Computed values

pristine NiAl(110), surface Ni atom (bonded to 6 Al and 3 Ni, and to O of the adsorbate; 0.2 Å below the adsorbate-free surface's top heavy atom; one of 2 alike) beside intact adsorbed O3, at a coverage of 1.08/nm²; r2SCAN+rVV10 (remark: at best metastable, as a reacted form is lower); length of the shortest nickel–aluminum bond 2.31 Å; max. Ni-Al bond distance 2.65 Å; shortest Ni–Ni bond length 2.72 Å; longest Ni-Ni bond distance 2.76 Å; interatomic distance of the Ni-O bond (substrate to adsorbate) 1.97 Å